- CHCCHCHCCHO* fragmentation step giving CHCCHCHC* + HCO* on an W(110) slab: RPBE//rev-vdW-DF2 energy barrier for the surface reaction from the adsorbed initial state 0.82 eV
- the reaction Mo(PF2)(PF3)* → Mo(PF3)* + PF2* on Mo(110): RPBE//rev-vdW-DF2 energy barrier for the surface reaction from the adsorbed initial state 0.23 eV